DFT results

r2SCAN+U gives Sr3CaNi2W2O12 (P1, triclinic) an elastic constant (C11) of 256 GPa, an elastic constant (C12) of 102 GPa, an elastic constant (C13) of 119 GPa, an elastic constant (C22) of 243 GPa, an elastic constant (C23) of 106 GPa and an elastic constant (C33) of 243 GPa.
r²SCAN gives AlBC (P-6m2, hexagonal) an absorption of a small sphere in water (400 to 700 nm) of 8.2 μm²/μm³ and an absorption of a small sphere in water (700 to 1350 nm) of 2.0 μm²/μm³.
r²SCAN predicts that La2YSi2 (P4/mbm, tetragonal) has an electrons per atom (filled shells, La 5d) of 2.2, a band centre from the Fermi level (filled shells, La 5d) of -1.91 eV, an electrons per atom (filled shells, La 4f) of 0.2, a band centre from the Fermi level (filled shells, La 4f) of -1.07 eV, an electrons per atom (filled shells, Y 4d) of 1.8 and a band centre from the Fermi level (filled shells, Y 4d) of -1.62 eV.
r²SCAN predicts that TiW7 (Im-3m, cubic) has an interband ε2 (0.5 eV) of 66, an interband ε2 (0.75 eV) of 36, an interband ε2 (1 eV) of 33, an interband ε2 (1.25 eV) of 33, an interband ε2 (1.5 eV) of 34 and an interband ε2 (2 eV) of 25.
r²SCAN predicts that La6C2NS3 (C2/m, monoclinic) has an interband ε2 (0.5 eV) of 0.79, an interband ε2 (0.75 eV) of 0.24, an interband ε2 (1 eV) of 1.5, an interband ε2 (1.25 eV) of 3.8, an interband ε2 (1.5 eV) of 4.9 and an interband ε2 (2 eV) of 3.9.
r²SCAN predicts that ScMnPt6 (P4/mmm, tetragonal) has a bulk modulus of 222 GPa.
r2SCAN+rVV10 gives Cu2HgSnTe2S2 (C2, monoclinic) a colour CIELAB (L*) of 63, a colour CIELAB (a*) of 0.00, a colour CIELAB (b*) of 1 and a colour CIELAB (C*) of 1.
r²SCAN predicts that Pd2CuAu (R3m) has a mean Bader charge (Pd) of -0.10 e, a mean Bader charge (Cu) of 0.25 e and a mean Bader charge (Au) of -0.05 e.
r²SCAN gives Rh4Pt3 (Imm2) a resistivity times mean free path along worst axis of 6.65 ×10⁻¹⁶ Ω m².
r2SCAN+rVV10 shifted to the HSE06 gap predicts that C13H13Cl2NO (P21, monoclinic) has a refractive index at 589 nm (along b) of 1.74, a refractive index at 589 nm (at 3° from c) of 1.76 and a refractive index at 589 nm (nearly perpendicular to the bc plane) of 1.85.
r²SCAN gives Co2ZnAl (P4/mmm, tetragonal) a volume of 12 Å³ per atom.
r2SCAN+rVV10 predicts that RbAgPbCl6 (P312, trigonal) has a distance to the next valence band of 0.00 eV.